Simulation summary

Task: estimate the HSE06@PBE result for rhombohedral ordered Si1.5Ge1.5N4 in R-3m.
Answer: calculated band gap 3.79 eV